Hg4STe3 (Amm2) / LDA / calculated band gap: 0.00 eV
Sc4SnO8 (#12) / optB86b-vdW / calculated band gap: 3.80 eV